Computed values

When an O vacancy with 2 neighboring O replaced by 2 N, near the a-Al2O3/a-InGaZn4O7 interface (d_int = 0.2 Å (in a-Al2O3, from interface #1)) is calculated with DFT-HSE06 (remark: one site in one model; includes a wider rearrangement of the stack; its depth differs with its charge; this method missed its lab check), the defect level (+3/+2) above E_V of a-InGaZn4O7 is 1.61 eV and the defect level (+2/0) above E_V of a-InGaZn4O7 is 1.95 eV.
When interstitial oxygen near the interface between amorphous HfO2 and the underlying amorphous InGaZn4O7 (distance 0.3 Å into a-HfO2 from interface 2, bonding: 1 O (q = +2), 1 Hf + 1 In + 1 Zn (q = -2)) is calculated with HISS (remark: one site in one model; includes a wider rearrangement of the stack; the defect moves or rebonds away from this site; not converged with the cell's size; its depth differs with its charge; the same calculation in HSE06 missed its lab check), the defect level (+1/0) above E_V of a-InGaZn4O7 is 2.11 eV.